First-principles data

rearranged OH-bearing amorphous Ta2O5 surface at an adsorbed HCl coverage of 1.6 nm⁻², 1.27 nm² supercell
functional: r2SCAN+rVV10
remark: one patch of a glass that a learned potential made; the starting surface has a lower form
avg. Bader partial charge prior to modification, surface Ta binding 1 added Cl: 3.03 e
avg. Bader partial charge, surface Ta carrying 1 added Cl, after modification: 3.01 e
pre-modification average Ta–O back-bond distance (bonds that remain unbroken) at surface Ta sites that bind 1 added Cl: 1.971 angstrom
mean bond distance from surface Ta carrying 1 added Cl to its back-bonded O neighbours, intact bonds, after modification: 1.985 angstrom

bare TiO2-terminated tetragonal SrTiO3(001) after adsorption of 9.9 HF per nm², 1.21 nm² supercell
functional: r2SCAN+rVV10
remark: a rebuilt layer, which a real surface needn't reach
avg. Bader partial charge prior to modification, surface Sr binding 1 added F: 1.62 e
avg. Bader partial charge, surface Sr carrying 1 added F, after modification: 1.63 e
pre-modification average Sr–O back-bond distance (bonds that remain unbroken) at surface Sr sites that bind 1 added F: 2.699 angstrom
mean bond distance from surface Sr carrying 1 added F to its back-bonded O neighbours, intact bonds, after modification: 2.707 angstrom

initially bare cubic TaN(100), after adsorbing 7.8 H per nm², 0.77 nm² cell
functional: r2SCAN+rVV10
remark: a rebuilt layer, which a real surface needn't reach; r2SCAN+rVV10's magnetism here may be an artefact; the starting surface has a lower form
avg. Bader partial charge prior to modification, surface Ta binding 1 added H: 1.90 e
avg. Bader partial charge, surface Ta carrying 1 added H, after modification: 1.79 e
pre-modification average Ta–N back-bond distance (bonds that remain unbroken) at surface Ta sites that bind 1 added H: 2.184 angstrom
mean bond distance from surface Ta carrying 1 added H to its back-bonded N neighbours, intact bonds, after modification: 2.212 angstrom

Cl-covered (7.7 per nm²) rearranged C54-TiSi2(001), starting from the bare surface, 1.57 nm² supercell
functional: r2SCAN+rVV10
remark: a rebuilt layer, which a real surface needn't reach
avg. Bader partial charge prior to modification, surface Si binding 1 added Cl: -0.69 e
avg. Bader partial charge, surface Si carrying 1 added Cl, after modification: 0.05 e

clean Rh(111) surface after uptake of 1.3 Cl atoms/nm², 0.75 nm² supercell
functional: r2SCAN+rVV10
remark: its electronic state is in doubt; r2SCAN+rVV10's magnetism here may be an artefact
avg. Bader partial charge prior to modification, surface Rh binding 1 added Cl: -0.05 e
avg. Bader partial charge, surface Rh carrying 1 added Cl, after modification: 0.07 e
starting mean length of the surviving Rh–Rh back bonds at surface Rh to which 1 added Cl will be bonded: 2.668 angstrom
avg. Rh-Rh back bond length, modified surface, intact bonds, surface Rh with 1 added Cl: 2.693 angstrom

initially bare 4H-SiC(11-20), after adsorbing 22.4 O per nm², 1.07 nm² cell
functional: r2SCAN+rVV10
remark: a lower structure may exist; a rebuilt layer, which a real surface needn't reach
avg. Bader partial charge prior to modification, surface Si binding 1 added O: 2.91 e
avg. Bader partial charge, surface Si carrying 1 added O, after modification: 3.02 e
pre-modification average Si–C back-bond distance (bonds that remain unbroken) at surface Si sites that bind 1 added O: 1.887 angstrom
mean bond distance from surface Si carrying 1 added O to its back-bonded C neighbours, intact bonds, after modification: 1.883 angstrom

GaAs(110) surface carrying 1.5 adsorbed fluorine atoms per nm², with no adsorbates beforehand, 1.35 nm² supercell
functional: r2SCAN+rVV10
remark: a rebuilt layer, which a real surface needn't reach
avg. Bader partial charge prior to modification, surface Ga binding 1 added F: 0.68 e
avg. Bader partial charge, surface Ga carrying 1 added F, after modification: 0.72 e
pre-modification average Ga–As back-bond distance (bonds that remain unbroken) at surface Ga sites that bind 1 added F: 2.417 angstrom
mean bond distance from surface Ga carrying 1 added F to its back-bonded As neighbours, intact bonds, after modification: 2.412 angstrom

reconstructed clean β-Si3N4(0001) surface after adsorption of 0.7 HF molecules per nm², 1.50 nm² supercell
functional: r2SCAN+rVV10
avg. Bader partial charge prior to modification, surface N binding 1 added H: -2.25 e
avg. Bader partial charge, surface N carrying 1 added H, after modification: -1.97 e
pre-modification average N–Si back-bond distance (bonds that remain unbroken) at surface N sites that bind 1 added H: 1.652 angstrom
mean bond distance from surface N carrying 1 added H to its back-bonded Si neighbours, intact bonds, after modification: 1.747 angstrom

initially bare Mo(211), after adsorbing 4.1 Br per nm², 0.97 nm² cell
functional: r2SCAN+rVV10
remark: r2SCAN+rVV10's magnetism here may be an artefact
avg. Bader partial charge prior to modification, surface Mo binding 1 added Br: -0.16 e
avg. Bader partial charge, surface Mo carrying 1 added Br, after modification: 0.11 e
starting mean length of the surviving Mo–Mo back bonds at surface Mo to which 1 added Br will be bonded: 2.644 angstrom
avg. Mo-Mo back bond length, modified surface, intact bonds, surface Mo with 1 added Br: 2.674 angstrom

fluorinated anatase TiO2(101), with 5.2 terminal F and 5.2 bridging F per nm², after adsorbing 3.4 HF per nm², 1.16 nm² supercell
functional: r2SCAN+rVV10
remark: a rebuilt layer, which a real surface needn't reach
avg. Bader partial charge prior to modification, surface O binding 1 added H: -1.18 e
avg. Bader partial charge, surface O carrying 1 added H, after modification: -1.22 e
pre-modification average O–Ti back-bond distance (bonds that remain unbroken) at surface O sites that bind 1 added H: 1.963 angstrom
mean bond distance from surface O carrying 1 added H to its back-bonded Ti neighbours, intact bonds, after modification: 1.968 angstrom

initially bare In0.5Ga0.5As(110), after adsorbing 2.7 Cl per nm², 1.46 nm² cell
functional: r2SCAN+rVV10
remark: a rebuilt layer, which a real surface needn't reach; the alloy is an ordered stand-in
avg. Bader partial charge prior to modification, surface Ga binding 1 added Cl: 0.67 e
avg. Bader partial charge, surface Ga carrying 1 added Cl, after modification: 0.85 e
pre-modification average Ga–As back-bond distance (bonds that remain unbroken) at surface Ga sites that bind 1 added Cl: 2.428 angstrom
mean bond distance from surface Ga carrying 1 added Cl to its back-bonded As neighbours, intact bonds, after modification: 2.453 angstrom

pristine rutile GeO2(110) after adsorption of 0.9 HF/nm², 1.07 nm² supercell
functional: r2SCAN+rVV10
remark: sensitive to the slab's thickness
avg. Bader partial charge prior to modification, surface Ge binding 1 added F: 2.52 e
avg. Bader partial charge, surface Ge carrying 1 added F, after modification: 2.62 e
pre-modification average Ge–O back-bond distance (bonds that remain unbroken) at surface Ge sites that bind 1 added F: 1.852 angstrom
mean bond distance from surface Ge carrying 1 added F to its back-bonded O neighbours, intact bonds, after modification: 1.912 angstrom

Cl-substituted a-InGaZnO4 (initially bare, 7.7 O nm⁻² replaced, 2 Cl for each), 1.16 nm² supercell
functional: r2SCAN+rVV10
remark: a rebuilt layer, which a real surface needn't reach; one patch of a glass that a learned potential made
avg. Bader partial charge prior to modification, surface Zn binding 1 added Cl: 1.33 e
avg. Bader partial charge, surface Zn carrying 1 added Cl, after modification: 1.29 e
pre-modification average Zn–O back-bond distance (bonds that remain unbroken) at surface Zn sites that bind 1 added Cl: 1.929 angstrom
mean bond distance from surface Zn carrying 1 added Cl to its back-bonded O neighbours, intact bonds, after modification: 1.966 angstrom

α-quartz SiO2(10-10) with 7.6 vicinal silanols per nm², after adsorbing 6.1 HCl per nm², 1.31 nm² supercell
functional: r2SCAN+rVV10
avg. Bader partial charge prior to modification, surface O binding 1 added H: -1.46 e
avg. Bader partial charge, surface O carrying 1 added H, after modification: -1.45 e

hexagonal La2O3(0001) dosed from the pristine state to 0.8 adsorbed HF per nm², 1.20 nm² supercell
functional: r2SCAN+rVV10
remark: a rebuilt layer, which a real surface needn't reach
avg. Bader partial charge prior to modification, surface La binding 1 added F: 2.09 e
avg. Bader partial charge, surface La carrying 1 added F, after modification: 2.10 e
pre-modification average La–O back-bond distance (bonds that remain unbroken) at surface La sites that bind 1 added F: 2.572 angstrom
mean bond distance from surface La carrying 1 added F to its back-bonded O neighbours, intact bonds, after modification: 2.487 angstrom

diamond(111), with one H on each top C atom, after adsorbing 9.1 O per nm², 0.88 nm² supercell
functional: r2SCAN+rVV10
avg. Bader partial charge prior to modification, surface C binding 1 added O: 0.02 e
avg. Bader partial charge, surface C carrying 1 added O, after modification: 0.47 e
starting mean length of the surviving C–C back bonds at surface C to which 1 added O will be bonded: 1.532 angstrom
avg. C-C back bond length, modified surface, intact bonds, surface C with 1 added O: 1.539 angstrom

clean (111) surface of cubic bixbyite In2O3 following hydrogen adsorption to a coverage of 6.8 atoms/nm², 1.78 nm² supercell
functional: r2SCAN+rVV10
remark: a rebuilt layer, which a real surface needn't reach; electrons probably enter the slab's conduction band, so it's sensitive to the cell and method
mean Bader charge before the modification, lifted surface O bonded to 1 H of the added atoms: -1.28 e
mean Bader charge after the modification, lifted surface O bonded to 1 H of the added atoms: -1.25 e

clean Pd(111) surface after uptake of 5.1 Cl atoms/nm², 0.79 nm² supercell
functional: r2SCAN+rVV10
remark: its electronic state is in doubt; r2SCAN+rVV10's magnetism here may be an artefact
avg. Bader partial charge prior to modification, surface Pd binding 1 added Cl: -0.04 e
avg. Bader partial charge, surface Pd carrying 1 added Cl, after modification: 0.12 e
starting mean length of the surviving Pd–Pd back bonds at surface Pd to which 1 added Cl will be bonded: 2.754 angstrom
avg. Pd-Pd back bond length, modified surface, intact bonds, surface Pd with 1 added Cl: 2.751 angstrom

MgO(111) after fluorination, with 13.1 bridging F/nm², plus 4.4 HF/nm² adsorbed, 0.92 nm² supercell
functional: r2SCAN+rVV10
remark: a rebuilt layer, which a real surface needn't reach
mean Bader charge before the modification, lifted surface O bonded to 1 H of the added atoms: -1.73 e
mean Bader charge after the modification, lifted surface O bonded to 1 H of the added atoms: -1.44 e
mean d(O–Mg) of intact back bonds before modification (lifted surface O bearing 1 added H): 2.101 angstrom
mean d(O–Mg) of intact back bonds after modification (lifted surface O bearing 1 added H): 1.928 angstrom

CoSi2(111) with an Si-Co-Si surface trilayer, originally bare, with an adsorbed S density of 16.4 atoms nm⁻², 1.10 nm² supercell
functional: r2SCAN+rVV10
remark: a rebuilt layer, which a real surface needn't reach
avg. Bader partial charge prior to modification, surface Si binding 1 added S: 0.53 e
avg. Bader partial charge, surface Si carrying 1 added S, after modification: 0.89 e
pre-modification average Si–Co back-bond distance (bonds that remain unbroken) at surface Si sites that bind 1 added S: 2.293 angstrom
mean bond distance from surface Si carrying 1 added S to its back-bonded Co neighbours, intact bonds, after modification: 2.290 angstrom

initially bare Si(111), with adatoms and rest atoms (2×2), after adsorbing 2.6 Cl per nm², 1.53 nm² cell
functional: r2SCAN+rVV10
remark: a rebuilt layer, which a real surface needn't reach
avg. Bader partial charge prior to modification, surface Si binding 1 added Cl: 0.05 e
avg. Bader partial charge, surface Si carrying 1 added Cl, after modification: 0.70 e
starting mean length of the surviving Si–Si back bonds at surface Si to which 1 added Cl will be bonded: 2.392 angstrom
avg. Si-Si back bond length, modified surface, intact bonds, surface Si with 1 added Cl: 2.378 angstrom